## cubic Pt3V in No. 221, +3% [001] uniaxial strain
DFT (PBEsol) results
lowest optical phonon at the zone centre (negative if imaginary): 97.39 cm⁻¹

## monoclinic CaCd2Rb2Te4 in No. 12
r2SCAN meta-GGA results
computed band gap: 1.86 eV

## I8BrCl3 in P1
HSE06+D3(BJ) results
lowest optical phonon at the zone centre (negative if imaginary): 13.96 cm⁻¹

## orthorhombic B3CY2 in No. 44
r2SCAN meta-GGA results
density of states within about 0.4 eV of the Fermi level: 0.218 states/eV per atom
highest zone-centre vibration of the computed cell: 779.1 cm⁻¹

## SnMoS4 in R3m
HISS results
computed smallest direct gap: 1.330 eV

## monoclinic CN3Nb2V2 in No. 10
r2SCAN meta-GGA results
resistivity at 300 K: 41.9 μΩ cm

## orthorhombic La4S3Se3 in No. 26
HSE06 hybrid DFT results
computed smallest direct gap: 1.535 eV

## Mn3Pb in Pm-3m
AM05 results
remark: not the ground state
net magnetic moment: 2.74 μB per atom

## rhombohedral CGeTi2 in No. 166
vdW-DF3-opt1 results
volume: 13.2 Å³ per atom

## CuGa3As2Se2 in P-4m2, at 3 GPa
DFT-LDA results
volume: 20.9 Å³ per atom

## monoclinic Hf2S3Se5Sn2 in No. 8
TM results
remark: doubtful: it includes the strain energy of another functional's geometry
energy of mixing from HfSnS4 and HfSnSe4 in the P3m1 structure: -3.286 meV/atom

## orthorhombic Se5Zr in No. 63, -2.4% [001] uniaxial strain
r2SCAN+D3(BJ) results
energy relative to the unstrained cell: 3.593 meV/atom
uniaxial stress, positive in tension: -1.859 GPa